Al3B2P5 [R3m], Ga substituting for Al (site 2 of 3), 1 in 9 | HSE06 hybrid DFT (remark: doubtful: it includes the strain energy of another functional's geometry) | energy of substitution 0.3 eV
Ra2ScWO6 [Fm-3m], neutral Ra vacancy, 40-atom cell, from the pure elements | r2SCAN+SOC | ΔEf 3.0 eV
La₂AgSi [No. 11], neutral Si self-interstitial, 32 atoms per supercell, pure elements as reference | SevenNet-0 (machine-learned potential) | ΔEf -0.2 eV
RuPt₄Pd₃ [No. 139], neutral Pd-on-Ru antisite defect, 32 atoms per supercell, pure elements as reference | r2SCAN meta-GGA | ΔEf -0.4 eV
NbWCr2 [P4/mmm], Hf substituting for W, 1 in 8 | SG4 | density of states within about 0.4 eV of the Fermi energy 0.738 states/eV per atom
Ba₂PtCuZn₆(112̄0) slab [No. 166], 9.9 Å thick | HSE12s (remark: doubtful: it includes the strain energy of another functional's geometry) | surface energy σ 0.8 J m-2
GaBPSb [Cm], neutral Sb vacancy (site 2 of 3), 24-atom cell, from the pure elements | r2SCAN meta-GGA | ΔEf 1.8 eV
Hf₃Zr₃CN₅ [No. 25], neutral O at an interstitial site, 24 atoms per supercell, pure elements as reference | BEEF-vdW (remark: doubtful: it includes the strain energy of another functional's geometry) | ΔEf 0.2 eV
ordered Mg₀.₅Cd₂.₅Y₄Ag [No. 139] | PET-MAD-S 1.6 (machine-learned potential) | atomic volume 26 Å3/atom
ordered Hf₀.₅Ti₁.₅Mn [No. 123] | DFT (PBEsol) | density of states within about 0.2 eV of the Fermi energy 1.190 states/eV per atom | polycrystalline shear modulus in the Voigt-Reuss-Hill approximation 39.71 GPa | Young's modulus E in the Hill approximation 109.5 GPa | elastic stiffness coefficient c11 283.8 GPa | elastic stiffness coefficient c12 94.54 GPa | elastic stiffness coefficient c13 105.0 GPa
Sc₃Ga(101̄0) slab [No. 194], 10.7 Å thick | r2SCAN meta-GGA | surface energy σ 1.4 J m-2
La₃BiS₂(112̄0) slab [No. 164], 4.3 Å thick | vdW-DF-C09 (remark: doubtful: it includes the strain energy of another functional's geometry) | surface energy σ 1.1 J m-2
Ba₃CrN₃(0001) slab [No. 176], 5.4 Å thick | HSE06 hybrid DFT (remark: doubtful: this k-mesh is coarse for a metal) | VBM depth below vacuum 2.0 eV
H₄CoO₂Br₂ [No. 12], neutral Kr at an interstitial site, 27-site supercell | r2SCAN meta-GGA | calculated HOMO-LUMO energy gap ΔEHL 1.550 eV
epsilon-InSe [P-6m2], Cr substituting for In (site 1 of 2), 6.25% Cr | BEEF-vdW | calculated HOMO-LUMO energy gap ΔEHL 0.000 eV
Sn5Ge5Si6 [P1], neutral Sn-on-Ge antisite (site 1 of 5), 32-atom cell | sX-LDA | calculated HOMO-LUMO energy gap ΔEHL 0.000 eV